Simulation summary

A substitutional cobalt impurity at the indium site in cubic indium sesquioxide (charge 0, spin 2, on the In site with 6 O at a mean 2.18 Å, about S6 symmetry, nucleus: In with 6 O at 2.17 to 2.19 Å, 5.07 Å from the atom with the most spin, mean of 6 alike) was studied in DD-PBE0 on HSE06 geometries, where its indium-115 quadrupole coupling constant eQV_zz/h equals 153 MHz and its N↑ − N↓ in the atom's Voronoi cell equals 0.000 electrons.
Mg on Zn's site next to Zn on Ga's site in InGaZnO4 (P2/m) (Ga and Zn ordered in rows, charge 0, spin 1/2, about C1 symmetry, nucleus: In with 6 O at 2.16 to 2.21 Å, 4.61 Å from the atom with the most spin) was studied in HSE06, where its indium-115 quadrupole coupling constant eQV_zz/h equals 144 MHz, its nuclear quadrupole coupling asymmetry η equals 0.68 and its N↑ − N↓ in the atom's Voronoi cell equals 0.000 electrons.